formula	case	functional	remark	result
gas-phase reaction ZrF₄ + HI → ZrF₃I + HF	-	ωB97M-V//ωB97X-D3(BJ)	this method missed its lab check on activation energies; the saddle lies below the separated products	298 K activation enthalpy for the singlet channel measured from the separated-reactant asymptote 32.4 kJ/mol
two-atom system of uncharged Sr and Pd in free space	lowest-energy electronic solution found, vs. two non-interacting atoms	scalar-relativistic PBE0	not checked against measurements	interaction energy ΔE_int at 0.3 Å 10444.6 eV; interaction energy ΔE_int at 0.35 Å 7095.9 eV; interaction energy ΔE_int at 0.4 Å 5036.0 eV; interaction energy ΔE_int at 0.45 Å 3537.4 eV; interaction energy ΔE_int at 0.5 Å 2549.4 eV; interaction energy ΔE_int at 0.6 Å 1438.4 eV